{"formula": "methyl-terminated amorphous SiO₂ with residual OH (2.8 Si-CH₃ and 1.4 OH per nm²), a model of SiOCH", "case": "tris(acetylacetonato)ruthenium adsorbed on a full inhibitor layer of (dimethylamino)trimethylsilane (bound by SiMe3(NMe2) + H* → SiC3H9* + C2H7N; 0.7 per nm²), cell footprint 1.45 nm², gas pressure set to 10 Pa", "xc": "transition-state theory on optB88-vdW//r²SCAN+rVV10", "remark": "not checked against measurements; crowded by its periodic images; one patch of a glass that a learned potential made; the slab may have a lower form; with estimated vibrations", "log10 of the equilibrium fractional coverage by the intact molecule at 250 °C, ignoring reactions": -1.6}
{"formula": "bare W(110) slab", "case": "MoCl5 adsorbed on a full inhibitor layer of methanethiol (bound by MeSH → CH3S* + ½ H2; 8.1 per nm²), cell footprint 1.48 nm², gas pressure set to 10 Pa", "xc": "transition-state theory on rev-vdW-DF2//r²SCAN+rVV10", "remark": "not checked against measurements; each molecule is taken to wait as the bound ion; the adsorbed precursor is ionized, so this holds only at about one per cell; with estimated vibrations", "log10 of the equilibrium fractional coverage by the intact molecule at 400 °C, ignoring reactions": -0.3}
{"formula": "amorphous Al2O3 with 7.2 OH per nm²", "case": "dimethylbis(methylcyclopentadienyl)hafnium adsorbed, 2.22 nm² cell, gas at 10 Pa", "xc": "transition-state theory on r²SCAN+rVV10", "remark": "not checked against measurements; includes a surface proton's move; one patch of a glass that a learned potential made; the slab has a lower form", "log10 of the equilibrium fractional coverage by the intact molecule at 250 °C, ignoring reactions": -4.8}
{"formula": "bare amorphous HfO2", "case": "RuO4 adsorbed, 1.19 nm² cell, gas at 10 Pa", "xc": "transition-state theory on r²SCAN+rVV10", "remark": "one patch of a glass that a learned potential made", "log10 of the equilibrium fractional coverage by the intact molecule at 250 °C, ignoring reactions": -0.1}